## InPO4 (Pmn2_1, no. 31)
DFT-r2SCAN results
computed least direct gap: 3.62 eV

## kotoite-type Ni3(BO3)2
r2SCAN+U results
density: 4.86 g/cm³
energy above competing phases: -11 meV/atom